Simulation summary

| crystal | symmetry | method | result |
|---|---|---|---|
| La3Mg2Pd3In | Amm2 | r2SCAN meta-GGA | volume 24.1 Å³/atom |
| RbAg$_{3}$Br$_{4}$ | I$\bar{4}$2m, No. 121 | r2SCAN+rVV10 shifted to the HSE06 gap | computed onset above band gap 0.90 eV; onset of direct absorption at 10 per μm 4.14 eV; direct absorption at 589 nm 0.00 per μm; efficiency of an ideal solar cell 0.5 μm thick by direct absorption 4.4 % |